DFT results

TASK on r2SCAN+rVV10 geometries predicts that HfS2 (P-3m1) with Re on 11.1% of the Hf sites (1.7×10²¹ cm⁻³) (bulk layered crystal, periodic array of neutral dopants, at the undoped r2SCAN+rVV10 lattice, no spin-orbit coupling) (remark: not checked against measurements) has a mean energy of the majority-spin Re d level in the valence band (above the valence band edge) of -0.13 eV, a bottom of the majority-spin Re d level in the valence band (above the valence band edge) of -0.45 eV, a top of the majority-spin Re d level in the valence band (above the valence band edge) of 0.10 eV, a filling of the majority-spin Re d level in the valence band of 100 % and a share on Re of the majority-spin Re d level in the valence band of 43 %.